Computed values

## tetragonal LiIn2SbSe2 in I-4m2, No. 119
hybrid DFT (HSE06) results
calculated minimum direct energy gap: 0.80 eV
calculated band-gap energy (incl. SOC): 0.60 eV

## orthorhombic CuHgSI in Pna2_1, No. 33
hybrid DFT (HSE06) results
calculated minimum direct energy gap: 1.76 eV

## Cu2WSe4 in I-42m
hybrid DFT (HSE06) results
calculated minimum direct energy gap: 2.12 eV

## monoclinic RbNa(IO3)2 in P2_1/c, No. 14
hybrid DFT (HSE06) results
calculated minimum direct energy gap: 5.42 eV

## BaCd2Sb2 in P-3m1
hybrid DFT (HSE06) results
calculated minimum direct energy gap: 0.55 eV

## monoclinic CuGeSiP3 in Cc, No. 9
hybrid DFT (HSE06) results
calculated minimum direct energy gap: 1.26 eV

## monoclinic S2I2 in C2, No. 5
hybrid DFT (HSE06) results
calculated minimum direct energy gap: 2.54 eV

## MgS2 in Pa-3
hybrid DFT (HSE06) results
calculated minimum direct energy gap: 3.75 eV

## BeV2O6 in C2
DFT (r2SCAN) results
calculated minimum direct energy gap: 2.93 eV

## CsTlSe in P3m1
hybrid DFT (HSE06) results
calculated minimum direct energy gap: 2.18 eV

## rhombohedral ScRh(BO3)2 in R-3, No. 148
hybrid DFT (HSE06) results
calculated minimum direct energy gap: 3.88 eV

## monoclinic AgTmGe2S4 in Pm, No. 6
hybrid DFT (HSE06) results
remark: 4f levels left out
calculated minimum direct energy gap: 0.84 eV